Formula, Symmetry, System, Functional, Result
ordered In0.5Ga0.5O, R-3m, "(10-10) surface, film thickness 3.5 Å", PBEsol, specific surface energy 1.1 J/m2
NaAgO, Cmme, "neutral Ag self-interstitial (Ag_{i}), calculated in a cell of 24 atoms", r2SCAN, calculated maximum gap around the Fermi energy 0.859 eV; calculated energy of the lowest unoccupied state relative to the highest occupied state 0.000 eV
Ni4ZnAl, C2/m, "Ni-site Au (Au_{Ni}) (next to 3 Al, 7 Ni and 2 Zn), sublattice concentration 1/24", PBEsol, DOS within ~0.4 eV of E_F 1.023 states/eV per atom
Mg2PbF6, P-31m, "neutral F-site vacancy (V_{F}), 27-atom simulation cell, with respect to the elemental phases", PBEsol, ΔE_f 5.9 eV
Al3InSe10, P1, -, rev-vdW-DF2, E_form -0.5 eV per atom
Cr7NiMo8B8, Cm, -, r2SCAN, E_form -0.2 eV per atom
IrRh5Pt4, P4/mmm, "Au substituting for Rh (site 1 of 3), 5% Au", r2SCAN, lattice parameter a 2.732 Å; lattice parameter c 19.45 Å; average bond length at the dopant site (12 nearest neighbors) 2.771 Å; lattice volume change on a per-atom basis 0.636 %
PtPd8, I4/mmm, "neutral interstitial B (B_{i}), calculated in a cell of 27 atoms", PBEsol, DOS within ~0.4 eV of E_F 1.520 states/eV per atom
Sr2GeS4, P21/m, "Ca substituting for Sr (site 2 of 2), 1 in 8", SCAN0, calculated maximum gap around the Fermi energy 4.250 eV; calculated energy of the lowest unoccupied state relative to the highest occupied state 4.250 eV
MgGa2Te4, R-3m, -, r²SCAN+D3(BJ), E_form -0.6 eV per atom
SrAg4Ge2, Cmmm, "(100) surface, 8.8 Å film", PET-OMat-S (machine-learned potential), specific surface energy 0.8 J/m2
ordered Sr0.8Ca0.2Te, I4/mmm, "(110) surface, film thickness 6.6 Å", N12, calculated direct band gap 2.018 eV